{"compound": "cubic diamond (C)", "system": "oxygen at a substitutional site paired with oxygen at a substitutional site, C2h, q = -2", "method": "r²SCAN", "average O–C distance over 2 neighbors for the second of the defect's two O atoms [angstrom]": 1.363, "interatomic distance d_O–C averaged over 2 C atoms adjacent to one member of the defect's O pair [angstrom]": 1.363, "total spin moment m_spin [μB]": 0}
{"compound": "HfN", "space_group": "No. 225", "system": "one Ar atom captured by the Hf monovacancy, Ar coordinated by 6 N and 12 Hf", "method": "r2SCAN+rVV10 on rescaled r2SCAN geometries", "remark": "not checked against measurements; the small cell strains the interstitial, raising its energy", "interstitial Ar–vacancy binding energy without zero-point correction (positive = attractive) [eV]": 8.20, "vacancy trap binding energy for the argon interstitial (attraction positive, r2SCAN ZPVE included) [eV]": 8.21}
{"compound": "NTi", "space_group": "No. 225", "system": "cleavage fracture on a (100) plane decorated with Si_Ti substitutional defects, areal density of Si 2.79 per nm² (1 every 4 planar primitive cells), neutral cell, cut across a 2.12 Å interlayer gap, mixed Ti/N termination on each face", "method": "r²SCAN", "decohesion stress at 0.25 Å opening without atomic relaxation [GPa]": 31.1, "decohesion stress at 0.37 Å opening without atomic relaxation [GPa]": 33.2, "decohesion stress at 0.45 Å opening without atomic relaxation [GPa]": 32.5, "decohesion stress at 0.65 Å opening without atomic relaxation [GPa]": 27.5, "decohesion stress at 0.9 Å opening without atomic relaxation [GPa]": 19.2, "decohesion stress at 1.4 Å opening without atomic relaxation [GPa]": 7.90}
{"compound": "TaN/o-Hf0.5Zr0.5O2/TaN stack in short circuit ((001)-oriented Pca2_1 film, Ta-terminated (111) electrodes)", "system": "8 cation planes thick, ordered alloy, rock-salt TaN strained to fit the film, abrupt single-domain model, polarization counted from cubic fluorite, with 1/2 F added for each outermost cation at its top interface, polarized toward the top interface, planes counted from the interface that the polarization points away from", "method": "r2SCAN+rVV10", "remark": "not checked against measurements; an electrode reconstructed", "PDOS of cation plane 7 at the Fermi level [per eV per cation]": 0.029, "PDOS of cation plane 8 at the Fermi level [per eV per cation]": 0.13}
{"compound": "sinoite (N2OSi2)", "system": "fluorine replacing oxygen paired with fluorine replacing oxygen, lowest-energy configuration for each charge state", "method": "HSE06", "remark": "the pair may not be bound; not checked against measurements", "algebraically smallest eigenvalue of Pij, the elastic dipole tensor, in the -2 charge state with EF at the valence-band edge (positive if the crystal expands) [eV]": -20.9, "middle eigenvalue of the elastic dipole tensor, charge state -2, EF at the valence band maximum (positive for lattice expansion) [eV]": -4.4, "maximum eigenvalue of the elastic dipole tensor Pij for q = -2 and EF = E_VBM (positive = expansive) [eV]": 0.4}
{"compound": "N vacancy with added H and F near the interface of Al2O3 on GaN(0001)", "system": "depth 1.5 Å in the GaN, Ga-polar (0001) face against Al2O3, interface 1", "method": "r²SCAN", "remark": "one site in one model; its depth differs with its charge; the same calculation in HSE06 missed its lab check", "thermodynamic charge transition level ε(+3/+1) referenced to the GaN valence band maximum [eV]": 1.24}
{"compound": "AlMo3", "space_group": "No. 223", "system": "beryllium diffusing by the vacancy mechanism, initial configuration Be on Mo site plus V(Mo), ground-state pair has Be shifted to the Al site", "method": "PBEsol on r2SCAN geometries", "remark": "the same calculation in r2SCAN missed its lab check; an upper bound", "Q at fixed vacancy concentration [eV]": 2.10}
{"compound": "bare Co(0001) slab", "system": "surface Co atom (bonded to 9 Co, and to O of the adsorbate; 0.1 Å above the adsorbate-free surface's top heavy atom; one of 2 alike) beside intact adsorbed butanal, adsorbed at a surface density of 1.19 × 10¹⁴ per cm²", "method": "PBEsol ΔSCF on r2SCAN+rVV10 geometries", "remark": "its lab check passed, but had no case like this; its calibration, in a metal, may not carry over; about the mean of a spin-split line", "Co 2p3/2 binding energy (referenced to the Fermi level, calibrated to one measured line) [eV]": 778.20}
{"compound": "interstitial Ni in a-C:H (36 at.% H)", "system": "charge state +2, averaged over the lowest-energy site in each cell", "method": "r²SCAN", "remark": "this method missed its lab check; the glass is a bond-switching model; charge or spin leaves the guest in some cells; an electronic state is unsure", "distance from Ni to its nearest neighbor [angstrom]": 1.93}
{"compound": "β-CSi", "system": "scandium replacing silicon, 3C polytype, charge 0, spin 1/2, about C3v symmetry, nucleus: Sc with 4 C at 2.10 to 2.17 Å, part of the defect, 2.17 Å from the atom with the most spin", "method": "r2SCAN on HSE06 geometries", "net unpaired spin inside the atomic Voronoi polyhedron [electrons]": 0.112}
{"compound": "H adatom on Si-terminated tetragonal WSi2(112) at a CH precoverage of 6.4 nm⁻²", "system": "in-plane cell area 1.24 nm²", "method": "rev-vdW-DF2", "remark": "the surface itself rearranges", "minimum adsorbate–surface H–Si distance [angstrom]": 1.52}
{"compound": "monoclinic HfO2", "system": "titanium replacing hafnium paired with lutetium replacing hafnium, charge 0, spin 1/2, about C1 symmetry, nucleus: Hf with 7 O at 2.04 to 2.27 Å, 2.27 Å from the atom with the most spin", "method": "PBEsol on HSE06 geometries", "net unpaired spin inside the atomic Voronoi polyhedron [electrons]": -0.008}